At the MS1 level, monoclinic C6H6BrN [P2_1/m, no. 11] (external pressure of 1.5 GPa) (remark: doubtful) shows an electron effective mass of 3.07 m₀.